- Cu2P (Fm-3m), (111) slab, 9.4 Å thick layer: DFT (LDA) calculated bandgap energy 0.00 eV
- YWN3 (Pmc21), (010) surface, 17.7 Å film: DFT (LDA) calculated bandgap energy 1.31 eV
- LuO2 (C2/m), (010) surface, 5.3 Å film: DFT-HSE06 calculated bandgap energy 3.36 eV
- HfTiSe2Te2 (Cm), sheet, 1 layer: HSE06+D3(BJ) calculated bandgap energy 0.00 eV
- SnGeBi2Se5 (Cm), (010) slab, 11.6 Å thick layer: HISS+SOC calculated bandgap energy 1.15 eV
- K2Sn3Te5 (C2/m), (100) surface, 13.6 Å film: PBEsol+D3(BJ) calculated bandgap energy 0.29 eV
- La2Sc2Bi2P (I4/mmm), (100) slab, 7.3 Å thick layer: DFT-HSE06 calculated bandgap energy 0.00 eV
- LaNi2SnP (P4/nmm), (100) surface, 6.4 Å film: PBEsol+DMFT calculated bandgap energy 0.00 eV